DFT results

Formula	Case	Theory	Work function [eV]
YAuCuIn	(110) surface slab, approximately 10 Å thick	MGGAC	3.86